Calculated properties

Calculations on Ge2N3P (P2_1, no. 4) with PBEsol+D3(BJ) yield a calculated VBM–CBM gap of 0.76 eV.
Calculations on S substituting for Se in Pd5ZnSe (P4/mmm) (1 in 4) with DFT (r2SCAN) yield an energy of substitution of -0.06 eV.
With GAM, we obtain for the Lu_Ta defect in θ-tantalum nitride (P-6m2, no. 187) (1 in 18) an average DOS within approximately ±0.4 eV of the Fermi level of 0.262 states/eV per atom.
With PET-OMat-S (machine-learned potential), we obtain for AlCaGaMg5 (C2/c, no. 15) a Debye temperature from elastic constants of 344.0 K.
Calculations on the (100) face of Ir4Ni5 (I4/mmm, no. 139) (7.8 Å film) with DFT (r2SCAN) yield a magnetic moment per atom of 0.71 μB per atom.
With HISS, we obtain for the Rh_Si^{0} defect in RhRuSi2Sr2 (P-4m2, no. 115) (24-atom cell) an average DOS within approximately ±0.4 eV of the Fermi level of 0.349 states/eV per atom.
With DFT (PBEsol), we obtain for the Sb_P^{0} defect (site 1 of 3) in AlGaPSb (P3m1, no. 156) (48-atom cell) a calculated HOMO-LUMO gap of 0.000 eV.
Calculations on the v_Ir^{0} defect (site 1 of 2) in CrIr6V (P-6m2, no. 187) (24-atom cell, from the pure elements) with DFT-LDA (remark: doubtful: it includes the strain energy of another functional's geometry) yield a formation energy of 3.71 eV.
Calculations on the (100) face of Cd2S2Se3Zn3 (Imm2, no. 44) (8.0 Å film) with HISS yield a VBM depth below vacuum of 6.62 eV.
With DFT-LDA, we obtain for a neutral Hg vacancy (next to 4 Se) in Cd2Hg2Se3Te (P3m1) (32-atom cell, from the pure elements) (remark: doubtful: it includes the strain energy of another functional's geometry) a formation energy of 2.60 eV.
With DFT-LDA, we obtain for the Zn_Pb defect in pyrite-type lead dioxide (12.5% Zn) a calculated HOMO-LUMO gap of 0.000 eV.
Calculations on the (110) face of AgGaMgPt (F-43m, no. 216) (6.7 Å film) with hybrid DFT (HSE06) yield a workfunction of 4.32 eV.